Formula	Case	Method	Remark	Zr–O distance for the scissile bond (attacked to departing atom) [Å]	Separation between the Zr under attack and the incoming molecule's N [Å]	Distance between the N of the molecule and the transferred H [Å]	Distance between the leaving O and the transferred H [Å]
amorphous Zr2Al2O7	reaction Zr-O + NH3 → Zr-NH2 + H-O of one molecule with one Zr-O bond, at one 2.17 Å bond picked as typical, with the attacked Zr bonded to 7 O, and the leaving O to 1 Al and 2 Zr at angles of 97° and 107° to the bond, in the product	r2SCAN+rVV10	a learned potential made the glass; other bonds change too; the attacked bond doesn't fully break	2.38	2.61	3.66	0.98